Computed values

Q: What does mTASK give for the (11-20) surface of Al5PAsSb3 (space group R3m) (4.2 Å film)?
A: The ionisation energy is 5.69 eV.

Task: estimate the HSEsol result for orthorhombic AgRhGeS4 (space group Imma).
Answer: calculated largest spacing between adjacent energy levels near the Fermi level 1.567 eV and calculated energy gap between occupied and unoccupied states 1.567 eV

Task: estimate the PBEsol+SOC result for rhombohedral AuCrTe2 (11-20) (space group R-3m) (3.9 Å film).
Answer: work function Φ 5.08 eV

Task: estimate the hybrid DFT (HSE06) result for a neutral Sc-on-In antisite (site 3 of 3) in YSc2In3N6 (space group Pmm2) (24-atom cell).
Answer: calculated largest spacing between adjacent energy levels near the Fermi level 2.231 eV and calculated energy gap between occupied and unoccupied states 2.231 eV

Q: What does DFT-LDA give for Zn substituting for Al in rhombohedral LaAlO3 (space group R-3c) (1 in 14)?
A: The total magnetization of the cell is 1 Bohr magnetons and the maximum local spin moment is 0.094 Bohr magnetons.

Task: estimate the DFT (r2SCAN) result for yttrium at the chromium position (Y_Cr) in cubic Cr3Si (space group Pm-3n) (1 in 24).
Answer: substitutional energy 3.75 eV

Q: What does hybrid DFT (HSE06) give for bismuth at the antimony position (Bi_Sb) in tetragonal Au2In2SnSb (space group P-4m2) (1 in 4)?
A: The DOS within ~0.4 eV of EF is 0.356 states/eV per atom.

Task: estimate the DFT (PBEsol) result for magnesium at the thallium position (Mg_Tl) in cubic TlCl (space group Fm-3m) (1 in 16).
Answer: substitutional energy -0.61 eV

Task: estimate the DFT-LDA result for cadmium at the vanadium position (Cd_V) in tetragonal scheelite BiVO4 (space group I4_1/a) (1 in 4).
Answer: total magnetization of the cell 0.921 Bohr magnetons and maximum local spin moment 0.208 Bohr magnetons

Task: estimate the SOGGA result for rhombohedral ordered Cd0.4Zn0.6Se (11-20) (space group R3m) (4.1 Å film).
Answer: calculated bandgap 2.19 eV

Task: estimate the hybrid DFT (HSE06) result for the (101) surface of MgSc4Al5 (space group P4/mmm) (9.3 Å film) (remark: doubtful: it includes the strain energy of another functional's geometry).
Answer: surface formation energy 1.42 J/m²

Task: estimate the SG4 result for Hf4Ta3NbN4 (space group I4mm).
Answer: DOS within ~0.4 eV of EF 0.469 states/eV per atom and mixing enthalpy with respect to P4/nmm HfNbN and P4/nmm HfTaN -0.255 meV/atom

Task: estimate the DFT (r2SCAN) result for orthorhombic CuGe2As3 (010) (space group Imm2) (5.9 Å film).
Answer: surface formation energy 0.68 J/m²

Q: What does DFT (PBEsol) give for tetragonal Sc4Pd4SnPb (space group P4/m)?
A: The cell volume per atom is 18.8 A^3/atom.

Q: What does DFT (r2SCAN) give for hexagonal Hf3Zr3GaBi2 (space group P-62m)?
A: The DOS within ~0.4 eV of EF is 0.388 states/eV per atom.

Task: estimate the DFT-LDA result for trigonal ZrNb2MoN4 (space group P3m1).
Answer: DOS within ~0.2 eV of EF 0.418 states/eV per atom